Relaxed structures from a DFT study of interstitial Na at the threading screw (c-type) dislocation in GaN (P63mc)

They can include metastable forms and reference structures, such as a clean host or a free molecule. Learned potentials proposed many of the starting structures, and made any amorphous part.

The defect in the dipole's cell (Ga336N336Na, charge -1), relaxed in r2SCAN:
673
Lattice="17.5781 -19.2567 2.5678 20.6375 19.2567 -2.5087 0 0 10.3674" pbc="T T T"
N 16.967 10.529 -1.36
N 15.381 13.295 -1.432
N 20.143 10.546 -1.253
N 23.314 10.562 -1.301
N 24.894 13.335 -1.291
N 18.552 13.303 -1.213
N 21.724 13.322 -1.17
N 20.12 16.081 -0.967
N 23.292 16.096 -0.997
Ga 13.749 8.695 -0.936
Ga 26.513 8.744 -0.87
Ga 15.345 11.451 -0.83
Ga 15.342 5.948 -0.669
Ga 24.921 5.985 -0.657
Ga 16.94 8.7 -0.698
Ga 23.327 8.728 -0.66
Ga 24.92 11.485 -0.727
Ga 20.135 8.714 -0.602
Ga 18.536 11.453 -0.636
Ga 21.73 11.469 -0.603
Ga 16.935 14.201 -0.608
Ga 18.539 5.963 -0.513
Ga 21.731 5.977 -0.506
Ga 20.126 14.21 -0.478
Ga 23.318 14.225 -0.514
N 4.25 3.24 -0.253
Ga 16.95 3.215 -0.33
Ga 20.14 3.226 -0.276
Ga 23.324 3.242 -0.334
Ga 18.516 16.953 -0.271
Ga 21.702 16.965 -0.236
Ga 12.193 0.466 0.018
Ga 15.379 0.472 -0.009
Ga 18.558 0.474 0.004
Ga 21.72 0.484 0.015
Ga 24.843 0.511 -0.005
N 7.493 3.228 0.054
N 32.908 3.359 0.066
N 9.259 0.391 0.231
Ga 2.635 2.286 0.231
Ga 23.367 -2.273 0.372
Na 30.207 1.074 0.403
Ga 5.827 2.285 0.351
Ga 34.472 2.26 0.411
Ga 13.822 -2.275 0.483
N 9.051 5.945 0.492
N 31.246 5.999 0.538
Ga 26.534 -2.284 0.594
N 29.573 3.32 0.741
N 10.618 8.695 0.678
Ga 24.965 -5.04 0.766
N 8.945 -3.137 0.779
N 10.736 3.212 0.799
N 29.652 8.754 0.764
N 7.428 -5.915 0.926
Ga 12.242 -5.01 0.915
Ga 10.631 -2.235 0.939
Ga 9.049 2.384 0.865
Ga 7.394 5.028 0.867
Ga 32.988 5.205 0.904
N 12.22 5.94 0.959
N 28.006 6.031 0.959
N 13.791 8.689 1.019
Ga 28.144 -5.024 1.149
N 31.367 -3.162 1.073
Ga 31.394 3.115 1.113
Ga 8.985 7.773 1.138
N 26.465 8.761 1.085
N 15.39 11.432 1.123
Ga 10.65 -7.754 1.156
N 24.891 11.509 1.227
N 5.811 -3.158 1.315
N 15.37 5.917 1.288
N 24.887 5.966 1.299
N 16.963 8.682 1.256
N 23.307 8.726 1.293
N 18.555 11.454 1.316
N 16.984 14.207 1.343
Ga 29.739 -7.797 1.416
Ga 9.06 -4.973 1.369
N 13.798 3.136 1.431
N 26.471 3.192 1.372
Ga 10.582 5.021 1.381
Ga 29.629 5.168 1.396
N 18.548 5.931 1.441
N 21.723 5.948 1.448
N 20.136 8.702 1.35
N 21.723 11.48 1.35
N 23.306 14.258 1.44
Ga 7.474 -7.758 1.51
N 34.528 -3.179 1.474
Ga 29.727 -2.212 1.485
Ga 12.163 7.782 1.52
N 20.14 14.234 1.475
Ga 31.325 -5.033 1.626
N 16.968 3.166 1.626
N 23.319 3.187 1.623
Ga 28.091 7.86 1.579
Ga 13.756 10.53 1.62
N 7.16 -0.367 1.662
N 28.204 0.376 1.676
N 20.146 3.18 1.679
Ga 26.512 10.59 1.73
N 18.558 16.994 1.681
N 21.716 17.004 1.718
Ga 5.873 -5.024 1.787
N 1.024 -0.408 1.845
N 4.163 -0.388 1.803
N 32.878 -0.347 1.786
Ga 15.345 7.779 1.824
Ga 15.369 13.25 1.801
Ga 7.394 -2.248 1.89
N 36.073 -0.409 1.896
N 15.409 0.398 1.946
Ga 28.062 2.311 1.935
Ga 13.749 5.026 1.858
Ga 26.502 5.071 1.855
Ga 24.92 7.822 1.864
Ga 16.949 10.523 1.871
Ga 23.329 10.565 1.929
Ga 24.924 13.329 1.938
N 29.513 -0.279 2.024
N 12.247 0.29 1.973
N 18.581 0.421 1.96
N 21.761 0.427 1.972
N 24.954 0.419 1.954
Ga 12.226 2.221 2.048
Ga 18.542 7.789 1.988
Ga 21.734 7.805 2.003
Ga 20.14 10.543 1.978
Ga 18.547 13.277 2.015
Ga 32.903 -2.285 2.079
Ga 16.946 5.041 2.091
Ga 23.326 5.063 2.097
Ga 21.732 13.303 2.059
Ga 4.246 -2.277 2.185
N 2.622 2.352 2.186
Ga 20.139 5.052 2.163
Ga 23.32 16.061 2.231
N 15.407 -16.022 2.327
N 18.616 -16.02 2.253
N 17.014 -2.331 2.278
N 20.203 -2.323 2.258
N 23.401 -2.326 2.331
Ga 8.802 0.347 2.308
Ga 15.377 2.291 2.313
Ga 24.918 2.317 2.3
N 5.805 2.381 2.3
Ga 20.129 16.04 2.261
N 13.835 -2.355 2.434
Ga 18.557 2.302 2.395
Ga 21.741 2.31 2.4
N 34.454 2.359 2.374
N 17.021 -13.277 2.513
N 20.219 -13.283 2.511
N 18.615 -5.063 2.483
N 21.807 -5.065 2.526
N 18.618 -10.541 2.61
N 17.022 -7.794 2.634
N 20.215 -7.804 2.614
N 15.42 -5.069 2.588
N 26.627 -2.357 2.567
Ga 2.6 0.462 2.586
Ga 5.715 0.475 2.583
N 23.426 -13.294 2.686
N 13.869 -13.202 2.668
N 15.433 -10.512 2.695
N 21.817 -10.549 2.68
N 23.41 -7.809 2.744
N 25 -5.066 2.72
Ga 26.54 -0.451 2.739
Ga 16.999 -0.448 2.699
Ga 20.173 -0.443 2.702
Ga 23.353 -0.438 2.727
Ga 34.496 0.442 2.661
Ga 37.658 0.451 2.659
Ga 31.469 0.6 2.723
Ga 17.024 -16.977 2.805
N 13.819 -7.797 2.807
Ga 13.841 -0.454 2.752
N 8.963 2.273 2.822
N 7.422 5.058 2.82
N 25.014 -10.561 2.905
N 12.212 -10.51 2.936
N 12.232 -5.079 2.867
N 10.678 -2.415 2.899
N 31.269 2.51 2.861
N 32.874 5.118 2.859
N 26.596 -7.817 3.015
Ga 18.612 -3.195 2.977
Ga 21.793 -3.193 3.007
Ga 4.203 3.211 2.975
Ga 15.449 -14.219 3.146
Ga 18.619 -14.221 3.065
Ga 21.796 -14.223 3.146
N 10.61 -7.754 3.113
N 28.192 -5.091 3.104
Ga 15.441 -3.2 3.069
Ga 10.715 -0.529 3.106
N 9.03 7.761 3.095
Ga 17.029 -11.459 3.247
Ga 20.206 -11.466 3.241
Ga 20.205 -5.95 3.179
Ga 17.03 -5.946 3.207
Ga 24.983 -3.184 3.17
Ga 18.617 -8.706 3.259
Ga 21.795 -8.711 3.318
Ga 23.383 -5.952 3.299
N 9.008 -4.981 3.33
Ga 7.376 3.178 3.267
N 10.627 4.969 3.342
N 29.623 5.081 3.344
Ga 23.384 -11.474 3.396
Ga 13.865 -11.397 3.414
Ga 15.444 -8.688 3.353
N 29.784 -7.811 3.372
Ga 13.854 -5.956 3.392
Ga 12.301 -3.229 3.368
N 29.913 -2.501 3.426
Ga 32.982 3.256 3.377
Ga 24.97 -8.723 3.524
N 7.429 -7.74 3.468
N 12.204 7.746 3.478
N 28.061 7.824 3.533
Ga 12.243 -8.675 3.589
Ga 26.55 -5.97 3.578
N 31.416 -5.097 3.577
N 13.792 10.518 3.575
Ga 10.655 -11.416 3.721
Ga 10.654 -5.917 3.736
N 5.841 -4.972 3.745
Ga 28.184 -3.261 3.657
Ga 8.979 5.921 3.717
N 26.484 10.581 3.684
Ga 28.15 -8.722 3.847
N 7.426 -2.165 3.848
N 13.796 4.984 3.815
N 26.46 5.047 3.809
Ga 31.295 5.982 3.76
N 15.378 7.758 3.779
N 24.895 7.807 3.818
N 16.969 10.525 3.824
N 15.385 13.285 3.752
Ga 9.061 -8.669 3.921
N 27.966 2.266 3.865
N 18.554 7.775 3.941
Ga 10.572 8.691 3.906
N 20.145 10.543 3.93
N 23.314 10.564 3.882
N 24.894 13.336 3.893
Ga 29.752 -5.977 3.992
Ga 9.077 -3.155 3.984
N 33.011 -2.286 4.02
N 12.241 2.178 3.992
Ga 10.563 3.137 3.992
Ga 29.618 3.255 3.997
N 16.966 5.011 4.045
N 23.304 5.039 4.05
N 21.727 7.792 3.956
Ga 29.7 8.743 3.994
N 18.56 13.294 3.967
N 21.726 13.321 4.013
N 4.253 -2.229 4.14
Ga 29.726 -0.702 4.051
N 20.138 5.026 4.116
Ga 7.475 -5.916 4.154
Ga 12.153 5.928 4.187
Ga 28.089 6.005 4.209
Ga 13.75 8.692 4.248
N 20.124 16.078 4.216
N 23.294 16.096 4.186
Ga 31.403 -3.307 4.325
N 15.381 2.249 4.266
N 18.555 2.266 4.349
N 24.87 2.283 4.25
Ga 26.511 8.748 4.317
N 21.723 2.275 4.353
Ga 15.347 11.444 4.356
Ga 5.893 -3.169 4.541
N 2.646 0.503 4.538
N 5.847 0.537 4.515
Ga 15.342 5.947 4.515
Ga 24.914 5.992 4.531
Ga 16.941 8.698 4.486
Ga 23.325 8.73 4.525
Ga 18.54 11.448 4.546
Ga 24.92 11.486 4.458
N 31.32 0.329 4.594
N 34.513 0.493 4.61
N 37.679 0.494 4.613
Ga 26.493 3.255 4.617
Ga 20.135 8.712 4.581
Ga 21.73 11.469 4.581
Ga 16.945 14.186 4.572
Ga 34.536 -3.248 4.694
N 13.773 -0.503 4.708
N 16.972 -0.487 4.653
N 20.149 -0.482 4.655
N 23.298 -0.484 4.678
N 26.374 -0.5 4.691
Ga 13.74 3.2 4.654
Ga 18.538 5.962 4.671
Ga 21.729 5.977 4.678
Ga 20.128 14.207 4.706
Ga 23.319 14.225 4.67
N 17.014 -16.914 4.762
N 18.594 -3.222 4.931
Ga 7.503 -0.401 4.902
Ga 27.998 0.481 4.907
N 4.249 3.239 4.931
Ga 16.949 3.214 4.854
Ga 20.138 3.226 4.908
Ga 23.316 3.243 4.854
Ga 18.519 16.947 4.912
Ga 21.704 16.964 4.948
N 18.61 -14.172 5.019
N 15.39 -3.224 5.025
N 21.792 -3.227 4.963
Ga 32.929 -0.541 5.02
Ga 4.256 -0.448 5.037
N 15.414 -14.17 5.101
N 21.802 -14.168 5.099
N 20.206 -5.964 5.132
N 24.991 -3.238 5.127
Ga 1.058 -0.462 5.075
Ga 36.091 -0.478 5.127
N 10.461 -0.401 5.087
N 17.011 -11.433 5.201
N 20.209 -11.438 5.193
N 18.609 -8.699 5.212
N 17.005 -5.956 5.16
Ga 12.194 0.466 5.202
Ga 15.38 0.472 5.174
Ga 18.561 0.474 5.188
Ga 21.727 0.483 5.198
Ga 24.865 0.507 5.173
N 7.493 3.227 5.237
N 23.407 -11.455 5.35
N 15.41 -8.685 5.306
N 21.809 -8.709 5.271
N 23.406 -5.975 5.254
N 13.796 -5.948 5.347
N 12.165 -3.196 5.331
N 32.856 3.254 5.295
N 13.817 -11.41 5.366
N 9.259 0.391 5.415
Ga 2.635 2.286 5.415
Ga 15.438 -16.055 5.549
Ga 18.608 -16.05 5.482
N 12.201 -8.68 5.544
N 25.006 -8.731 5.479
N 26.601 -5.983 5.535
Ga 17.004 -2.278 5.507
Ga 20.188 -2.277 5.486
Ga 5.827 2.285 5.535
N 28.215 -3.221 5.608
Ga 23.369 -2.271 5.556
Ga 34.489 2.251 5.611
Ga 17.025 -13.293 5.744
Ga 20.199 -13.296 5.741
N 10.612 -11.434 5.675
N 10.589 -5.92 5.695
Ga 18.61 -5.028 5.714
Ga 13.822 -2.275 5.667
N 9.05 5.942 5.676
N 31.241 5.987 5.712
Ga 18.613 -10.538 5.841
N 28.196 -8.738 5.804
Ga 20.204 -7.786 5.845
Ga 15.426 -5.027 5.819
Ga 21.791 -5.032 5.755
Ga 26.544 -2.272 5.761
Ga 13.869 -13.259 5.926
Ga 23.377 -13.307 5.913
Ga 15.441 -10.522 5.932
Ga 21.793 -10.547 5.91
N 9.019 -8.68 5.876
Ga 17.025 -7.777 5.867
N 29.792 -5.969 5.949
Ga 24.968 -5.037 5.947
N 29.596 3.231 5.933
N 10.617 8.689 5.862
N 29.657 8.745 5.949
Ga 13.837 -7.773 6.038
Ga 23.385 -7.796 5.974
N 8.945 -3.136 5.963
Ga 31.285 2.299 5.959
Ga 9.049 2.383 6.049
N 10.736 3.211 5.982
Ga 24.975 -10.565 6.133
N 7.428 -5.913 6.11
Ga 12.242 -5.01 6.099
Ga 10.631 -2.235 6.123
Ga 7.393 5.027 6.05
Ga 32.896 5.063 6.096
N 12.22 5.938 6.143
Ga 12.246 -10.518 6.166
Ga 26.559 -7.805 6.243
N 28.058 5.982 6.159
N 13.792 8.685 6.203
Ga 10.65 -7.752 6.342
Ga 28.135 -5.044 6.331
N 31.396 -3.186 6.252
Ga 8.983 7.77 6.321
N 26.48 8.743 6.271
N 15.392 11.422 6.308
N 16.965 8.677 6.44
N 24.896 11.503 6.412
N 5.812 -3.157 6.499
N 15.37 5.915 6.472
N 24.904 5.953 6.485
N 20.141 8.696 6.534
N 23.314 8.72 6.478
N 18.562 11.441 6.499
N 21.728 11.476 6.534
N 17 14.172 6.523
Ga 29.74 -7.801 6.6
Ga 9.06 -4.972 6.554
N 34.548 -3.204 6.645
Ga 29.701 -2.292 6.614
N 13.798 3.135 6.615
N 26.501 3.163 6.573
Ga 10.581 5.02 6.564
Ga 29.71 5.058 6.559
N 18.551 5.929 6.625
N 21.73 5.944 6.632
N 23.309 14.255 6.623
Ga 7.474 -7.756 6.695
Ga 12.162 7.779 6.704
N 20.144 14.229 6.659
Ga 31.331 -5.045 6.821
N 7.161 -0.367 6.846
N 16.969 3.165 6.81
N 23.328 3.181 6.809
Ga 28.109 7.824 6.758
Ga 13.756 10.525 6.804
N 28.196 0.337 6.867
N 20.149 3.178 6.864
Ga 26.519 10.578 6.912
N 18.558 16.984 6.867
N 21.717 17.003 6.901
Ga 5.873 -5.023 6.971
N 1.027 -0.409 7.03
N 4.164 -0.388 6.987
N 32.951 -0.428 6.951
Ga 13.75 5.025 7.042
Ga 26.528 5.051 7.034
Ga 15.346 7.777 7.008
Ga 24.929 7.812 7.048
Ga 15.372 13.243 6.982
Ga 7.395 -2.248 7.073
N 36.081 -0.415 7.086
N 15.409 0.397 7.13
N 18.581 0.42 7.143
N 24.948 0.408 7.134
Ga 28.14 2.275 7.085
Ga 16.952 10.518 7.055
Ga 23.334 10.56 7.113
Ga 24.927 13.324 7.121
N 29.473 -0.358 7.15
N 12.247 0.289 7.157
N 21.76 0.425 7.154
Ga 12.227 2.22 7.232
Ga 18.544 7.786 7.172
Ga 21.739 7.801 7.187
Ga 20.145 10.536 7.162
Ga 18.557 13.26 7.2
Ga 21.736 13.3 7.243
Ga 32.932 -2.331 7.275
Ga 16.947 5.04 7.275
Ga 20.143 5.05 7.347
Ga 23.335 5.058 7.28
N 18.616 -16.02 7.437
Ga 4.247 -2.276 7.369
N 20.2 -2.325 7.442
N 2.622 2.352 7.371
Ga 20.133 16.037 7.444
Ga 23.322 16.059 7.414
N 15.409 -16.021 7.507
N 17.012 -2.332 7.462
N 23.394 -2.33 7.515
Ga 8.803 0.347 7.492
Ga 15.377 2.29 7.497
Ga 24.934 2.308 7.481
N 5.805 2.381 7.483
N 13.835 -2.356 7.618
Ga 18.559 2.301 7.579
Ga 21.745 2.308 7.583
N 34.458 2.341 7.567
N 17.01 -13.281 7.698
N 20.215 -13.284 7.695
N 18.611 -5.066 7.667
N 21.802 -5.068 7.709
N 26.613 -2.382 7.738
Ga 31.362 0.421 7.707
N 18.612 -10.544 7.794
N 17.016 -7.801 7.819
N 20.211 -7.807 7.798
N 15.419 -5.072 7.772
Ga 34.485 0.424 7.848
Ga 2.601 0.462 7.77
Ga 5.715 0.476 7.767
Ga 37.658 0.45 7.843
N 13.813 -13.26 7.875
N 23.424 -13.296 7.869
N 21.814 -10.551 7.863
N 15.416 -10.532 7.883
N 23.405 -7.815 7.928
N 24.99 -5.076 7.902
Ga 13.841 -0.454 7.936
Ga 26.527 -0.474 7.893
Ga 16.999 -0.449 7.883
Ga 20.171 -0.445 7.885
Ga 23.348 -0.441 7.911
Ga 17.026 -16.976 7.99
N 13.816 -7.802 7.991
N 8.963 2.273 8.006
N 31.247 2.361 7.971
N 7.422 5.058 8.003
N 32.861 5.095 8.045
N 25.01 -10.569 8.088
N 12.206 -10.518 8.12
N 12.232 -5.081 8.051
N 10.677 -2.416 8.083
Ga 18.613 -14.221 8.249
N 26.586 -7.838 8.197
Ga 18.609 -3.197 8.161
Ga 21.788 -3.196 8.191
Ga 4.203 3.211 8.158
Ga 15.432 -14.222 8.332
Ga 21.793 -14.224 8.329
N 10.61 -7.758 8.298
N 28.161 -5.146 8.285
Ga 15.44 -3.202 8.253
Ga 10.715 -0.53 8.29
N 9.03 7.761 8.279
Ga 17.022 -11.464 8.432
Ga 20.202 -11.467 8.425
Ga 18.614 -8.709 8.443
Ga 17.027 -5.951 8.391
Ga 20.202 -5.953 8.363
Ga 24.972 -3.193 8.351
Ga 15.436 -8.701 8.537
Ga 21.791 -8.714 8.501
Ga 23.375 -5.958 8.482
N 9.008 -4.983 8.514
N 29.842 -2.669 8.519
Ga 7.376 3.178 8.451
Ga 32.881 3.2 8.456
N 10.627 4.97 8.526
N 29.64 5.065 8.517
Ga 23.38 -11.478 8.58
Ga 13.841 -11.439 8.595
N 29.782 -7.823 8.556
Ga 13.853 -5.96 8.576
Ga 12.3 -3.231 8.552
Ga 24.962 -8.734 8.709
N 7.431 -7.744 8.652
N 12.204 7.747 8.662
N 28.065 7.818 8.713
Ga 12.242 -8.685 8.772
Ga 26.526 -5.999 8.767
N 31.415 -5.12 8.769
Ga 28.123 -3.326 8.841
N 13.791 10.521 8.76
Ga 10.656 -11.442 8.902
Ga 10.654 -5.92 8.92
N 5.843 -4.974 8.929
Ga 8.979 5.921 8.901
Ga 31.3 5.97 8.932
N 26.485 10.577 8.866
Ga 28.147 -8.729 9.03
N 7.426 -2.166 9.032
N 13.796 4.984 8.999
N 26.468 5.033 8.989
N 15.377 7.76 8.963
N 24.898 7.802 9.002
Ga 9.062 -8.678 9.104
Ga 29.609 -0.89 9.098
N 28.02 2.235 9.059
Ga 29.7 3.233 9.112
N 18.554 7.776 9.125
N 21.727 7.792 9.14
Ga 10.572 8.692 9.09
Ga 29.746 -5.988 9.173
Ga 9.077 -3.157 9.168
N 33.042 -2.389 9.207
N 12.241 2.178 9.176
Ga 10.563 3.137 9.175
N 16.966 5.011 9.228
N 23.307 5.037 9.233
Ga 29.701 8.739 9.173
Ga 7.476 -5.92 9.338
N 4.254 -2.229 9.324
N 20.139 5.027 9.299
N 24.881 2.277 9.432
Ga 12.153 5.929 9.37
Ga 28.096 5.994 9.367
Ga 31.377 -3.309 9.495
N 31.296 -0.148 9.464
N 15.381 2.249 9.45
N 18.556 2.267 9.533
N 21.726 2.276 9.536
Ga 5.894 -3.17 9.724
N 2.642 0.502 9.722
N 5.846 0.537 9.699
N 16.97 -0.487 9.837
N 20.145 -0.482 9.838
N 34.475 0.477 9.806
N 37.669 0.491 9.797
Ga 13.74 3.2 9.837
Ga 26.524 3.237 9.779
N 17.013 -16.915 9.947
Ga 34.557 -3.291 9.884
N 13.773 -0.503 9.891
N 23.285 -0.486 9.862
N 26.312 -0.541 9.863
Ga 27.918 0.391 10.048
N 18.593 -3.223 10.115
N 21.79 -3.229 10.147
Ga 7.502 -0.402 10.085
N 18.609 -14.173 10.203
N 15.39 -3.224 10.208
Ga 32.906 -0.603 10.161
Ga 4.255 -0.448 10.22
N 15.416 -14.176 10.286
N 21.802 -14.168 10.282
N 17.004 -5.957 10.344
N 20.205 -5.965 10.316
N 24.987 -3.247 10.312
Ga 1.052 -0.463 10.258
Ga 36.076 -0.483 10.305
N 10.461 -0.401 10.27
N 17.01 -11.435 10.385
N 20.208 -11.439 10.377
N 18.609 -8.7 10.396
N 23.404 -5.979 10.438
N 23.407 -11.455 10.534
N 13.813 -11.418 10.547
N 15.408 -8.688 10.489
N 21.808 -8.711 10.455
N 13.796 -5.949 10.531
N 12.164 -3.196 10.514
Ga 15.428 -16.06 10.736
Ga 18.606 -16.05 10.665
N 12.201 -8.683 10.728
N 25.007 -8.73 10.665
N 26.603 -5.979 10.725
Ga 17.003 -2.278 10.691
Ga 20.187 -2.277 10.67
N 28.224 -3.196 10.808
Ga 17.024 -13.296 10.927
Ga 20.198 -13.296 10.925
N 10.613 -11.441 10.86
N 10.589 -5.921 10.879
Ga 18.609 -5.029 10.898
Ga 21.791 -5.034 10.939
Ga 18.613 -10.539 11.025
N 28.195 -8.737 10.987
Ga 17.023 -7.779 11.049
Ga 20.204 -7.787 11.028
Ga 15.426 -5.027 11.003
Ga 13.856 -13.276 11.079
Ga 23.377 -13.306 11.097
Ga 15.436 -10.527 11.11
Ga 21.793 -10.547 11.094
N 9.02 -8.683 11.06
N 29.788 -5.966 11.131
Ga 13.837 -7.774 11.221
Ga 23.384 -7.797 11.158
Ga 24.976 -10.564 11.318
Ga 12.246 -10.522 11.345
Ga 26.562 -7.801 11.429
